Calculated properties

The (Si$_{\mathrm{Al}}$ + Cl$_{\mathrm{O}}$) complex in sapphire (aluminum(III) oxide) (charge -1, spin 1/2, about C1 symmetry, nucleus: Al with 5 O at 1.80 to 1.99 Å and 1 Cl at 2.13 Å, 4.49 Å from the atom with the most spin) was studied in PBEsol on HSE06 geometries, where its ²⁷Al C$_{Q}$ equals -4.76 MHz and its N↑ − N↓ in the atom's Voronoi cell equals 0.011 electrons. Within r²SCAN+rVV10, the Au monomer at an A step (square microfacet) on Zn(0001) (remark: this method missed its lab check on metal adatoms) is found to have an adatom adsorption energy at the lower step edge, referenced to the isolated atom (negative if bound) of -3.891 eV. Zn migration by the vacancy mechanism in W2C (P-31m) (on W's site, paired with a vacancy of W) was studied in DFT-r2SCAN (remark: not checked against measurements; activation energies built on it missed their lab check), where its E$_{m}$ along [001] equals 2.92 eV, its upper bound on the barrier to 3D long-range migration, E$_{m}$ equals 3.33 eV and its maximum saddle-point energy of the dopant-moving jumps, with the lowest dopant–vacancy pair as zero equals 2.44 eV. An In atom (neighbours O at 2.09, 2.09, 2.15, 2.15 and 2.25 Å; nearest metal Ga at 2.88 Å; 4.61 Å from the defect) at an O vacancy holding one H (charge 0; as H on metal; the missing O was bonded to 2 In and 2 Zn; nearest metals Zn at 1.8 Å, Zn at 2.0 Å, Ga at 3.3 Å, In at 3.3 Å and In at 3.4 Å) in low-density amorphous structure of InGaZnO$_{4}$ at 5.24 grams per cubic centimetre was studied in HSE06 on r²SCAN geometries (remark: a learned potential made the glass; it may ionize in a larger cell; this form is never the stable one in HSE06), where its spin-up minus spin-down s-electron count in the atomic PAW sphere equals 0.004 electrons, its p contribution to the atom's net spin in its projector augmented-wave (PAW) sphere equals 0.000 electrons and its n$_{d}$↑ − n$_{d}$↓ in the atom's PAW sphere equals 0.002 electrons. Within r²SCAN+rVV10, perovskite BaTiO3 with 2 La for Ba and 2 Sc for Ti in 8 formula units (one quasi-random cell, stress-free, space group Cm, pseudocubic axes a ≤ b ≤ c) (remark: not checked against measurements; the cell is polar, so this may be a frozen ferroelectric's response; includes local shifts around the defects) is found to have a polarization estimated from nominal ionic charges of 21.1 μC/cm². the reaction Rh(CH2CHCH2)(CO)2* → Rh(CH2CHCH2)(CO)* + CO* on Si-terminated MnP-type RhSi(011) (axes b < a < c) precovered with 20.2 Rh per nm² (lateral cell area: 1.58 nm²) was studied in harmonic transition-state theory on optB88-vdW//rev-vdW-DF2 (remark: the same calculation in rev-vdW-DF2 missed its lab check on clean surfaces' barriers; the surface itself rearranges; may be too fast, as any rise to the separated fragments isn't counted), where its base-10 logarithm of the reactive sticking coefficient at 300 °C equals 0.0. thermal ALD of HfSi on Si-terminated HfSi(210) (axes b < c < a) from HfCp2Cl2, then SiCl4, then H2 (doses: 10 Pa for 2 s then 100 Pa for 10 s then 100 Pa for 10 s, with 5 s purges) was studied in a mean-field microkinetic model on r²SCAN+rVV10//rev-vdW-DF2 (worse than guessing on published processes) (remark: this model missed its lab check; the model has no sink for the precursor's carbon, so any that stays limits growth; some by-products' volatility is assumed; no growth of HfSi, with solid SiC favoured; that may be false, as this functional puts deposition too far uphill; not yet steady), where its net growth per cycle (GPC) of Hf at 300 °C equals 0.00 atoms/nm² and its net growth per cycle (GPC) of Si at 300 °C equals 0.00 atoms/nm². The point defect Cr$_{\mathrm{Al}}$ in aluminium nitride (total magnetic moment 2 μB for q = +1 and 3 μB for q = 0) was studied in HISS, where its total mass-weighted distortion ΔQ (+1/0) equals 1.09 amu^½ Å and its largest single-atom relaxation between charge states +1 and 0 equals 0.15 Å. The band of the C-C stretch of CH bonded to two C (mixed with the bend of CH bonded to two C; the highest in wavenumber of 4 such; one mode per cell) at the reacting site after the step RuCp2 → Ru(C5H5)* + C5H5* on bare aluminum (111) substrate (A$_{cell}$ = 1.1 nm²) was studied in r²SCAN+rVV10 (remark: such values missed their lab check in r2SCAN+rVV10; the product may have lower forms), where its harm. freq. equals 1469 cm-1 and its harmonic wavenumber ν̃ of the deuterated analogue (D instead of H) equals 1389 cm-1. Within HSE06 on r²SCAN geometries, an H atom (neighbours Zn at 1.67 Å (which has 3 O), Zn at 2.00 Å (4 O); nearest O at 2.68 and 2.69 Å) at an O vacancy holding one H (charge 0; as H on metal; the missing O was bonded to 1 In and 3 Zn; nearest metals Zn at 2.0 Å, Zn at 2.0 Å, In at 2.2 Å, Zn at 2.8 Å and In at 3.0 Å) in amorphous indium gallium zinc oxide with an atomic ratio of In:Ga:Zn = 3:1:1 (remark: a learned potential made the glass; it may ionize in a larger cell; this form is never the stable one in HSE06) is found to have a spin-up minus spin-down s-electron count in the atomic PAW sphere of 0.021 electrons. splitting of SiF$_{3}$CH$_{3}$* into CH$_{3}$* + SiF$_{3}$* on the mixed cobalt/silicon-terminated CoSi$_{2}$(110) surface was studied in RPBE//rev-vdW-DF2 (remark: DFT didn't follow the whole path; the reactant is unbound in this method, so this means little), where its forward activation barrier from the adsorbed reactant equals 1.44 eV. Within collision theory for hard spheres 5 Å across, the gas-phase ligand-exchange reaction WH$_{2}$(O)Cl$_{2}$ + AlH$_{3}$ → WH$_{3}$(O)Cl + AlH$_{2}$Cl (remark: not checked against measurements; no saddle was found, and the real rate may be far lower) is found to have an upper bound on log10(k$_{∞}$/cm³ molecule⁻¹ s⁻¹) at 100 °C of -9.4, an upper bound on log10(k$_{∞}$/cm³ molecule⁻¹ s⁻¹) at 200 °C of -9.3, an upper bound on log10(k$_{∞}$/cm³ molecule⁻¹ s⁻¹) at 300 °C of -9.3 and an upper bound on log10(k$_{∞}$/cm³ molecule⁻¹ s⁻¹) at 400 °C of -9.2. Pd$_{2}$Al$_{3}$ (#164) was studied in DFT-r2SCAN (remark: not checked against measurements), where its area-normalised bulk conductance in the ballistic limit ([10-10] direction, 300 K) equals 0.548 ×10¹⁵ S/m². near-interface V_Al, Si$_{3}$N$_{4}$ on the polar faces of Al$_{0.25}$Ga$_{0.75}$N (depth 3.2 Å into Al$_{0.25}$Ga$_{0.75}$N from interface 1 (metal-face Al$_{0.25}$Ga$_{0.75}$N(0001)/Si$_{3}$N$_{4}$ interface), bonded to 4 N) was studied in DFT-r2SCAN (remark: one site in one model; a nearby site is lower; a lower state of another sort isn't counted; the defect moves or rebonds away from this site; the same calculation in HSE06 missed its lab check), where its effective Hubbard correlation energy U of the defect at charge -2 equals 0.43 eV. The reaction O-H* + TiF4 → O-TiF3* + HF (first ligand exchange) on hydroxylated m-HfO$_{2}$(-111) with 2.3 terminal and 2.3 bridging OH per nm² (lateral cell size 1.31 nm²) was studied in transition-state theory on HSE06-D3(BJ)//r²SCAN+rVV10 (remark: r2SCAN+rVV10 missed its lab check on barriers), where its log_10 k(100 °C) for barrier crossing by the adsorbed reactant (k in s⁻¹) equals 1.1, its log_10 k(200 °C) for barrier crossing by the adsorbed reactant (k in s⁻¹) equals 3.6, its log_10 k(300 °C) for barrier crossing by the adsorbed reactant (k in s⁻¹) equals 5.2 and its log_10 k(400 °C) for barrier crossing by the adsorbed reactant (k in s⁻¹) equals 6.4. one Sc solute atom at a substitutional site 4.0 Å under the FM Co(0001) surface was studied in BEEF-vdW on rescaled rev-vdW-DF2 geometries (remark: the same calculation in rev-vdW-DF2 missed its lab check on pure metals), where its E$_{sub}$ (Sc from Sc(s), Co to FM Co(s)) equals 0.13 eV. the aqueous cleavage of the Si-O bond of Si(OH)3-OC(O)CH3 (a cluster model of deposited SiO2) by water (extra explicit H2O: 3, medium: pure water, mechanism: associative) was studied in r²SCAN-D4/SMD//B3LYP-D4 (remark: this method missed its lab check; rough, as its top isn't a saddle), where its largest free energy barrier at 25 °C measured from the reactants or any preceding minimum equals 33.1 kJ mol⁻¹ and its log10 of the pseudo-first-order Eyring rate constant per bond in s⁻¹ at 25 °C in pure water equals 7.0. the aqueous scission of the germanium–oxygen bond in Ge(OH)-OGeOH (a molecular model for GeO) by HF in the presence of H$_{3}$O⁺ (associative route in 1 M pre-associated etchant with 3 extra explicit solvent waters) was studied in r²SCAN-D4/SMD//B3LYP-D4 (remark: this method missed its lab check), where its largest free energy barrier at 25 °C measured from the reactants or any preceding minimum equals 28.7 kJ mol⁻¹ and its log10 of the Eyring rate constant per bond (s⁻¹) at 25 °C and 1 M preassociated etchant equals 7.8. An O atom (bonded to C, and to Ru of the surface; one of 3 alike) of intact adsorbed Cr(CO)6 on Ru(0001)-p(2×2)-O (θ = 1/4, hcp sites) (adsorbed at an areal density of 0.99/nm²) was studied in r²SCAN ΔSCF on r²SCAN+rVV10 geometries (remark: not checked against measurements; at best metastable, as a reacted form is lower), where its BE(O 1s) + Φ(adsorbate-free surface) − BE(O 1s, O bonded to C in Cr(CO)$_{6}$ gas) equals -3.61 eV, its O 1s BE shift, initial-state part (adsorbate-free surface WF added, reference: O bonded to C in gas-phase Cr(CO)$_{6}$) equals -0.57 eV and its electronic relaxation part of the work-function-corrected oxygen 1s XPS shift vs. O attached to C in Cr(CO)$_{6}$ vapour (Φ of the adsorbate-free surface added) equals -3.04 eV. The recoil ejection of WF from the surface of initially bare W(110), then modified (added F: 7.1 per nm²) (kick along the outward normal to the group WF as a whole with ligands that it shared with its neighbours, which has 10 W-W, 1 W-F and 1 F-W bonds to the surface and whose W lies 1.55 Å below the highest atom, 0.85 nm² cell at 0 K, one trajectory after a recoil of 11.99 eV) was studied in r²SCAN molecular dynamics, where its instantaneous restoring force experienced by the WF moiety at time 16.02 fs equals 4.40 eV/Å, its instantaneous restoring force experienced by the WF moiety at time 33.33 fs equals 4.39 eV/Å, its instantaneous restoring force experienced by the WF moiety at time 51.21 fs equals 3.45 eV/Å, its instantaneous restoring force experienced by the WF moiety at time 74.23 fs equals 3.60 eV/Å, its instantaneous restoring force experienced by the WF moiety at time 100.27 fs equals 2.85 eV/Å and its instantaneous restoring force experienced by the WF moiety at time 134.67 fs equals 2.23 eV/Å. the product complex of the gas-phase protolysis TaH2Cp2Cl + HCl → TaHCp2Cl2 + H2 (singlet) was studied in PW6B95-D3(BJ)//ωB97X-D3(BJ) (remark: not checked against measurements), where its relative enthalpy at 298 K (vs. separated reactants) equals -86.9 kJ mol⁻¹. Within PBEsol ΔSCF on r²SCAN+rVV10 geometries, a surface Cu atom (bonded to 9 Cu, and to Ti of the adsorbate; 0.1 Å above the adsorbate-free surface's top heavy atom) beside intact adsorbed Ti(NMe2)4 on bare Cu(111) slab (adsorbed at an areal density of 0.67/nm²) (remark: its lab check passed, but had no case like this) is found to have a Cu 2p3/2 binding energy (referenced to the Fermi level, calibrated to one measured line) of 932.55 eV and a Cu 2p3/2 relative binding energy (substrate line set to zero) of -0.26 eV. Within DFT (LDA), layered hexagonal ZnO alloyed with Na and Sc (8.33% and 8.33% of the cation sublattice, respectively), flat layers imposed (fully relaxed, single Zn$_{40}$Na$_{4}$Sc$_{4}$O$_{48}$ SQS) (remark: not checked against measurements) is found to have a unit-cell edge length a of 3.420 Å and a unit-cell parameter c of 4.406 Å. An O atom (bonded to 1 In and 3 Zn; 2.67 Å from the defect) at interstitial H (charge -1; as H on metal; nearest metals Zn at 1.6 Å, Zn at 1.8 Å, Zn at 2.2 Å, Zn at 3.3 Å and Zn at 3.3 Å) in amorphous In-Zn oxide (In:Zn = 1:5) was studied in HSE06 on r²SCAN geometries (remark: such values missed their lab check; a learned potential made the glass; usually not the lowest form at this charge; includes a lasting rearrangement of the glass), where its ¹⁷O quadrupole coupling constant (C_Q) equals -3.10 MHz. Within r²SCAN+rVV10, one S atom on free-standing pristine monolayer 1H-WSe2 (where it lands) (remark: within the noise) is found to have a 2nd highest guest harmonic frequency in the rigid-sheet approximation of 92 cm-1 and a 3rd highest harmonic wavenumber of the guest with the sheet frozen of 86 cm-1. Within PBEsol + Kubo-Greenwood, randomly distributed Si vacancies in vanadium disilicide (#180) (9% Si-site defects, equivalent to 5.8 in every 100 lattice sites, spins initialized ferromagnetically, lattice vibrations neglected, direction-averaged) (remark: the host has few or slow carriers, so it may be off severalfold) is found to have a residual resistivity ρ_↑ of the spin channel parallel to the initial magnetic moments of 330 μΩ cm and a spin-down residual resistivity (spin antiparallel to the initial moments) of 330 μΩ cm. the reaction RhCl3* → RhCl2* + Cl* on Al/Rh-terminated RhAl(110) precovered with 5.9 Cl per nm² (1.01 nm² cell) was studied in r²SCAN+rVV10//rev-vdW-DF2 (remark: the same calculation in rev-vdW-DF2 missed its lab check on clean surfaces' barriers; the saddle has no imaginary mode on a rigid slab; any barrier to entering the layer is left out), where its E$_{TS}$ relative to the gas-phase reactant equals -3.17 eV. Within r²SCAN on r²SCAN+rVV10 geometries, an F atom (bonded to Mo, and to 2 Zn of the surface) of intact adsorbed MoF6 on fluorinated wurtzite ZnO(10-10) with 11.9 F per nm² (adsorbed at an areal density of 0.75/nm²) (remark: the surface is metastable, as it has a lower form; partly dissociated, with a bond stretched by over 18%; at best metastable, as a reacted form is lower; a bond of the surface opens) is found to have a F Bader charge (ground state) of -0.75 e, a final-state partial charge on F from Bader analysis, including the charge of the core hole of -0.07 e and a screening electrons gained by the adsorbate with the core hole (Bader count, which overstates charge transfer) of 0.31. Be on Si's site in α-quartz SiO2 (P3221) (charge -1, spin 1/2, about C1 symmetry, nucleus: Si with 4 O at 1.61 Å, 4.25 Å from the atom with the most spin) was studied in DFT-HSE06, where its N↑ − N↓ in the atom's Voronoi cell equals 0.001 electrons and its l = 1 component of the spin population in the atom's PAW sphere equals 0.001 electrons. Within HSE06 ΔSCF on r²SCAN geometries, the (Y$_{\mathrm{Hf}}$ + W$_{\mathrm{Hf}}$) complex in hafnium zirconate (#7) (polar orthorhombic phase, Hf and Zr in alternate (001) planes, charge +1, atom: O with 1 W at 1.82 Å, 1 Zr at 2.36 Å and 1 Y at 2.40 Å, 1.8 Å from the defect) (remark: such values missed their lab check) is found to have an O 1s core-level shift relative to the same site in the perfect crystal of 1.22 eV and a ΔE$_{B}$(O 1s) relative to the perfect-crystal O site average of 0.98 eV. Within RPBE//r²SCAN+rVV10, the etch step (*Si)2SiBr2 → the surface without it + SiBr2(g) (SiBr2 leaving; once the site has reacted with 1 Br2) on Br-terminated Si(100)-(2×1), one Br per dimer atom (A = 1.18 nm² per surface cell) (remark: not checked against measurements; includes the strain of a crowded layer; one ligand starts as a bridge to another atom; other bonds change too) is found to have a reaction energy to the adsorbed products, before desorption of -1.10 eV. Within DFT-HSE06, the (Ti$_{\mathrm{Si}}$ + Si$_{\mathrm{N}}$) complex in β-trisilicon tetranitride (lowest-energy configuration for each charge state) (remark: the supercell may bias an open shell's anisotropy; not checked against measurements) is found to have a change in defect formation energy at -1.5% volumetric strain under hydrostatic deformation, charge state 0 of 108 meV, a change in defect formation energy at +1.5% volumetric strain under hydrostatic deformation, charge state 0 of -123 meV, an E$_{form}$(ε$_{biax}$ = -2%) − E$_{form}$(ε$_{biax}$ = 0), (001) plane, q = 0 of 572 meV, an E$_{form}$(ε$_{biax}$ = +2%) − E$_{form}$(ε$_{biax}$ = 0), (001) plane, q = 0 of -716 meV, an E$_{form}$(ε = -1%) − E$_{form}$(ε = 0), uniaxial σ ∥ [100], q = 0, lowest-energy orientation of 77 meV and an E$_{form}$(ε = +1%) − E$_{form}$(ε = 0), uniaxial σ ∥ [100], q = 0, lowest-energy orientation of -119 meV.